Computed values

* 4H-silicon carbide in P6_3mc, ruthenium interstitial defect (Ru(i)), 4H polytype, charge +1, spin 1/2, about Cs symmetry, nucleus: Si with 4 C at 1.88 Å, 3.76 Å from the atom with the most spin: PBEsol on HSE06 geometries (remark: the isotropic part lacks core polarization) Si-29 contact hyperfine constant -33.8 MHz, anisotropic part b of the silicon-29 hyperfine interaction (where A∥ = a + 2b) -1.53 MHz